Computed values

At the r2SCAN level, Co9CeGe4 (space group No. 140) shows a formation energy per atom of -0.19 eV atom⁻¹.

According to r2SCAN, HfSiSe (space group No. 129) has a width of the hyperbolic energy window of 0.37 eV, a C* of 5, a lightness in CIE L*a*b* colour space of 64.9, an a* value of -1, a yellowness (b*) of -5 and a smallest principal plasma frequency ħω_p of 1.27 eV.